DFT (LDA) run on LaCu2Al3 (P6/mmm) finished: E_form = -0.5 eV per atom
r²SCAN+D3(BJ) run on SiSeS (P2/m) finished: max. Γ phonon freq. (computed cell) = 527.8 cm-1, mixing energy relative to SiS2 and SiSe2 in the P-3m1 structure = 16.24 meV per atom
HISS+SOC run on C16 Zr2Ni finished: density of states within about 0.2 eV of the Fermi energy = 0.533 states/eV per atom
DFT-r2SCAN run on NaLiZrF6 (P312) finished: average volume per atom = 12 Å^3/atom